First-principles data

With MACE-MPA-0+D3(BJ) (machine-learned potential), we obtain for La4N2S3 [Pnnm] (remark: doubtful: it relaxed to a cell whose proportions differ from the given one's by over 8%) a volume of 23 Å³ per atom.